{"formula": "Li2La3AmSb2O12", "sg": "P1", "xc": "DFT (r2SCAN)", "unsigned on-site spin magnetic moment (Am, w/ SOC) [Bohr magnetons]": 5.26, "total spin magnetization with SOC [μB per formula unit]": 5.84}
{"formula": "MoICl3", "sg": "Cc", "xc": "r²SCAN+U+rVV10", "unsigned on-site spin magnetic moment (Mo, w/ SOC) [Bohr magnetons]": 1.89, "unsigned on-site spin magnetic moment (I, w/ SOC) [Bohr magnetons]": 0.38, "total spin magnetization with SOC [μB per formula unit]": 2.05}
{"formula": "Co6Pt12Cu", "sg": "R-3", "xc": "DFT (r2SCAN)", "unsigned on-site spin magnetic moment (Co, w/ SOC) [Bohr magnetons]": 2.20, "unsigned on-site spin magnetic moment (Pt, w/ SOC) [Bohr magnetons]": 0.32, "total spin magnetization with SOC [μB per formula unit]": 16.21}
{"formula": "CrAmO4", "sg": "I4_1/amd", "xc": "r²SCAN+U", "unsigned on-site spin magnetic moment (Cr, w/ SOC) [Bohr magnetons]": 1.02, "unsigned on-site spin magnetic moment (Am, w/ SOC) [Bohr magnetons]": 5.16, "total spin magnetization with SOC [μB per formula unit]": 6.83}